intermetallic Zr₂Zn₂Sn (space group Cmmm); GGA-PBEsol; bulk modulus B0 116 GPa
HfZrMoTe₆ (hafnium zirconium molybdenum telluride) (space group P3m1); r²SCAN; electronic DOS in a window of about ±0.2 eV centered on the Fermi energy 0.380 states/eV per atom